Computed values

| crystal | system | functional | mean Co-C bond length [Å] | shortest intermolecular H-H contact [Å] | shortest intermolecular C-H contact [Å] | shortest intermolecular C-C contact [Å] | shortest intermolecular Co-C contact [Å] |
|---|---|---|---|---|---|---|---|
| solid Co(C13H24N2)(CH2SiMe3)2 (C13H24N2 has SMILES Cc1c(C)[n+](C(C)(C)C)[c-]n1C(C)(C)C, CH2SiMe3 has SMILES C[Si](C)(C)[CH2-]) | molecular crystal in the P21/c structure, primitive cell of 4 formula units | rev-vdW-DF2 | 2.008 | 2.07 | 2.78 | 3.65 | 4.37 |